DFT results

crystal  system  theory  remark  BE(Cl 2p3/2) relative to E_vac of the surface prior to adsorption (single-line experimental calibration) [eV]
bare (1-102) surface of α-Al2O3  Cl atom (bonded to Si, and to Al of the surface) of intact adsorbed SiMe3Cl, coverage 0.82 per nm²  PBEsol ΔSCF on r²SCAN+rVV10 geometries  its lab check passed, but had no case like this; at best metastable, as a reacted form is lower  205.48